Formula & Space group & Case & experimental value & Functional & Result \\
\hline
delta-GaSe & P63mc & sheet, 2 layers & GaSe (phase not stated): ionisation energy = 5.4 eV & LDA & IP 5.47 eV \\
Pb3SSeTe & P3m1 & - & - & LDA & cell parameter a 4.297 Å; lattice parameter c 10.52 Å; crystallographic density D_x 8.489 g cm⁻³; average nearest-neighbor distance 2.995 Å; smallest interatomic separation 2.932 Å \\
Ti2Mo2C3 (titanium molybdenum carbide) & R3m & neutral missing C atom (site 2 of 3), 28-atom cell & - & LAK & DOS within ~0.4 eV of E_F 0.499 states/eV per atom \\
rutile WO2(100) slab & P42/mnm & 15.0 Å film & WO2 (P21/c): work function = 4.95 eV & PBE & E_vac − E_F 5.89 eV \\